Computed values

ordered FeCo₂In₀.₇₅Ga₀.₂₅ (Pm3̄m, No. 221) / r2SCAN / ΔE_f: -0.05 eV/atom